| Crystal | Case | Functional | Remark | Result |
|---|---|---|---|---|
| aluminum nitride | vacant Al site adjacent to a substitutional Mg impurity at the Al site (Va_Al–Mg_Al), μ_tot(q = 0) = 2 μB, μ_tot(q = -1) = 3 μB | r²SCAN | the spin is unsure; may be a broken-symmetry spin state; such energies were too low in their lab check | vertical emission energy if radiative (electron capture at charge 0) 3.65 eV; vertical photoionization energy (electron release from charge -1) 4.47 eV; vertical emission energy if radiative (hole capture at charge -1) 0.44 eV; vertical photoionization energy (hole release from charge 0) 1.25 eV |
| monoclinic hafnium oxide | H interstitial adjacent to a substitutional W impurity at the Hf site (H_i–W_Hf), μ_tot(q = -1) = 2 μB, μ_tot(q = -2) = 1 μB, q = -2 in a metastable atomic configuration | DD-r2SCAN | such values missed their lab check | relaxation energy (charge -1, from the geometry of charge -2) 1.33 eV; Huang Rhys factor (charge -1, from the geometry of charge -2) 46; effective phonon energy (charge -1, along the -1/-2 configuration coordinate) 25 meV; effective phonon energy (charge -2, along the -1/-2 configuration coordinate) 22 meV |
| In2O3 (Ia-3) with Lu on 1.56% of the In sites (4.8×10²⁰ cm⁻³) | periodic array of neutral dopants, site beside 6 O, at the undoped r2SCAN lattice, site symmetry 2, no spin-orbit coupling | LAK on r2SCAN geometries | not checked against measurements; another form is close in energy, and other methods may prefer it | calculated gap between the doped cell's filled and empty bands (at the sampled k-points) 1.958 eV |
| sodium-doped Hf0.5Zr0.5O2, monoclinic P21/c polymorph, 6.25% cation-site substitution, 4.69% of O sites vacant as compensation | fully relaxed, single Hf15Zr15Na2O61 SQS | GGA-PBEsol | not checked against measurements | energy relative to the polar Pca21 phase -53.8 meV per formula unit |